At the RPBE ΔSCF on r2SCAN+rVV10 geometries level, a surface Ru atom (bonded to 9 Ru, and to S of the adsorbate; 1.2 Å below the adsorbate-free surface's top heavy atom) beside intact adsorbed PhSH on (2×2)-O_hcp/Ru(0001) at θ_O = 0.25 (adsorbed at a surface density of 0.99 × 10¹⁴ per cm²) (remark: its lab check passed, but had no case like this; at best metastable, as a reacted form is lower) shows a core-level Ru 3d5/2 binding energy (from the Fermi level, calibrated to one measured line) of 279.67 eV and a core-level Ru 3d5/2 binding-energy shift (relative to the substrate's own line) of -0.33 eV.